When CsBF₄ (P4₂/nmc) is calculated with DFT (r2SCAN), the formation energy is -3.25 eV per atom. As measured, CsBF4 (Pnma) has a formation enthalpy of -1887.8 kJ/mol (298 K).
We ran DFT (r2SCAN) on PbCu₂SiS₄ (Ama2) and found that its formation energy is -0.57 eV per atom.
We ran DFT (r2SCAN) on Y₂Mn₃N₄ (P1̄) and found that its formation energy is -1.12 eV per atom.
When KLi₂WO₃F₃ (P3) is calculated with r2SCAN+rVV10, the formation energy is -2.76 eV per atom.
When pyrochlore Pt₂In₂O₇ is calculated with DFT (r2SCAN), the formation energy is -1.29 eV per atom.
When Tl₂MnPdF₆ (P4/mmm) is calculated with hybrid DFT (HSE06), the magnetic moment is 0.00 μB per atom.
When Rb2NaMnF6 (I4/mmm) is calculated with DFT-PBE, the density is 3.75 g/cm³, the energy above competing phases is -13 meV/atom and the cohesive energy is 4.06 eV/atom.
When NiFeO(PO₄) (C2/c) is calculated with PBE, unrelaxed, the mean altermagnetic splitting in PBE is 0.066 eV, the largest altermagnetic splitting in PBE is 0.35 eV and the largest site moment in PBE is 3.59 μB.